Simulation summary

DFT (r2SCAN) run on CuRu2O6 in P42/mnm, no. 136 (remark: may be too low, without LO-TO splitting) finished: ω_max = 745 1/cm
r2SCAN+rVV10 run on Am4OBr6 in P63mc, no. 186 finished: ω_max = 366 1/cm, highest LO phonon frequency at Γ = 366 1/cm, centroid of the phonon DOS = 110 1/cm, Debye temperature from the mean phonon frequency = 211 K, maximum phonon gap = 190 1/cm, zero-point energy (ZPE) = 20.4 meV per atom
DFT (r2SCAN) run on BaSrSi in Pnma (remark: may be too low, without LO-TO splitting) finished: ω_max = 236 1/cm
DFT (r2SCAN) run on AgPdO(PO4) in P-1, no. 2 (remark: may be too low, without LO-TO splitting) finished: ω_max = 1050 1/cm
DFT (r2SCAN) run on BaCaCuO3 in C2/m, no. 12 finished: ω_max = 568 1/cm, highest LO phonon frequency at Γ = 568 1/cm, centroid of the phonon DOS = 263 1/cm, Debye temperature from the mean phonon frequency = 504 K, maximum phonon gap = 0 1/cm, zero-point energy (ZPE) = 48.9 meV per atom
r2SCAN+rVV10 run on Zn2P2S6 in R-3, no. 148 finished: ω_max = 602 1/cm, highest LO phonon frequency at Γ = 598 1/cm, centroid of the phonon DOS = 255 1/cm, Debye temperature from the mean phonon frequency = 489 K, maximum phonon gap = 109 1/cm, zero-point energy (ZPE) = 47.5 meV per atom
r2SCAN+rVV10 run on ordered CdTe0.75S0.25 in Pmm2, no. 25 finished: ω_max = 275 1/cm, highest LO phonon frequency at Γ = 274 1/cm, centroid of the phonon DOS = 117 1/cm, Debye temperature from the mean phonon frequency = 225 K, maximum phonon gap = 62 1/cm, zero-point energy (ZPE) = 21.8 meV per atom
r2SCAN+rVV10 run on PbC4NH5S2 in P-1 finished: ω_max = 3477 1/cm, highest LO phonon frequency at Γ = 3477 1/cm, centroid of the phonon DOS = 998 1/cm, Debye temperature from the mean phonon frequency = 1915 K, maximum phonon gap = 1371 1/cm, zero-point energy (ZPE) = 185.7 meV per atom
DFT (r2SCAN) run on V3Ga2N in P4132, no. 213 finished: ω_max = 612 1/cm, centroid of the phonon DOS = 275 1/cm, Debye temperature from the mean phonon frequency = 528 K, maximum phonon gap = 198 1/cm, zero-point energy (ZPE) = 51.2 meV per atom, specific heat cv at 298 K = 0.415 J/g·K
DFT (r2SCAN) run on Mg3Nb6O11 in P-3m1 finished: ω_max = 736 1/cm, highest LO phonon frequency at Γ = 731 1/cm, centroid of the phonon DOS = 371 1/cm, Debye temperature from the mean phonon frequency = 711 K, maximum phonon gap = 0 1/cm, zero-point energy (ZPE) = 68.9 meV per atom
DFT (r2SCAN) run on La3BeVS7 in P63 (remark: may be too low, without LO-TO splitting) finished: ω_max = 543 1/cm
DFT (r2SCAN) run on BaNb8O14 in Pbam, no. 55 finished: ω_max = 745 1/cm, highest LO phonon frequency at Γ = 745 1/cm, centroid of the phonon DOS = 350 1/cm, Debye temperature from the mean phonon frequency = 671 K, maximum phonon gap = 26 1/cm, zero-point energy (ZPE) = 65.0 meV per atom